Computed values

| Crystal | Case | Theory | Remark | Result |
|---|---|---|---|---|
| amorphous InGaZnO4 | O atom (bonded to 1 In, 1 Ga and 1 Zn; 3.55 Å from the defect) at interstitial H (charge +1; as a hydroxyl; nearest metals Ga at 2.5 Å, Ga at 2.5 Å, In at 2.8 Å, In at 2.8 Å and Ga at 3.2 Å) | HSE06 on r2SCAN geometries | such values missed their lab check; a learned potential made the glass; includes a lasting rearrangement of the glass | C_Q(¹⁷O) 6.25 MHz |
| amorphous In-Zn mixed oxide with a molar In-to-Zn ratio of 2:1 | O atom (bonded to 2 In and 1 Zn at 2.01 to 2.15 Å), non-defective cell, melt-quench realization 6 | HSE06 on r2SCAN geometries | such values missed their lab check; a learned potential made the glass | C_Q(¹⁷O) 5.26 MHz |
| amorphous In-Ga-Zn oxide (In:Ga:Zn = 3:2:1) | O atom (bonded to 3 In and 1 Zn; 3.72 Å from the defect) at an O vacancy (charge 0; the missing O was bonded to 2 In and 1 Ga; nearest metals In at 1.5 Å, In at 1.8 Å, Ga at 2.2 Å, In at 3.6 Å and Ga at 3.7 Å) | DFT (r2SCAN) | such values missed their lab check; a learned potential made the glass; the structure isn't a minimum in HSE06 | C_Q(¹⁷O) 3.46 MHz; quadrupole asymmetry parameter η 0.46 |
| a-In2O3 | O atom (bonded to 3 In; 2.80 Å from the defect) at interstitial H (charge -1; as a hydroxyl; nearest metals In at 2.6 Å, In at 2.7 Å, In at 2.9 Å, In at 3.2 Å and In at 3.2 Å) | HSE06 on r2SCAN geometries | such values missed their lab check; a learned potential made the glass; metals trap two of the electrons, and in HSE06 such forms are almost never as stable as charge +1; includes a lasting rearrangement of the glass | C_Q(¹⁷O) 6.16 MHz |
| amorphous In-Ga oxide (In:Ga = 1:5) | O atom (bonded to 1 In and 2 Ga; 2.81 Å from the defect) at an O vacancy holding one H (charge -1; as H on metal; the missing O was bonded to 3 Ga; nearest metals Ga at 1.8 Å, Ga at 1.8 Å, Ga at 2.0 Å, Ga at 3.3 Å and Ga at 3.6 Å) | LAK on r2SCAN geometries | such values missed their lab check; a learned potential made the glass; metals trap two of the electrons, and in HSE06 such forms are almost never as stable as charge +1 | C_Q(¹⁷O) 4.71 MHz |
| amorphous In-Ga mixed oxide with a molar In-to-Ga ratio of 2:1 | O atom (bonded to 3 Ga; 2.78 Å from the defect) at an O vacancy holding one H (charge +1; as H on metal; the missing O was bonded to 2 In and 2 Ga; nearest metals Ga at 1.8 Å, Ga at 2.6 Å, In at 2.7 Å, Ga at 3.5 Å and Ga at 3.5 Å) | LAK on r2SCAN geometries | such values missed their lab check; a learned potential made the glass; includes a lasting rearrangement of the glass | C_Q(¹⁷O) 6.24 MHz |
| amorphous In-Ga mixed oxide with a molar In-to-Ga ratio of 1:2 | O atom (bonded to 2 In and 1 Ga; 2.76 Å from the defect) at interstitial H (charge -1; as H on metal; nearest metals In at 1.9 Å, In at 2.0 Å, Ga at 3.2 Å, Ga at 3.2 Å and In at 3.5 Å) | DFT (r2SCAN) | such values missed their lab check; a learned potential made the glass; usually not the lowest form at this charge; includes a lasting rearrangement of the glass | C_Q(¹⁷O) 4.82 MHz; quadrupole asymmetry parameter η 0.50 |
| a-InGaZnO (In:Ga:Zn = 1:4:1) | O atom (bonded to 1 In and 2 Ga at 1.86 to 2.14 Å), non-defective cell, melt-quench realization 6 | DFT (r2SCAN) | such values missed their lab check; a learned potential made the glass | C_Q(¹⁷O) 5.69 MHz; quadrupole asymmetry parameter η 0.34 |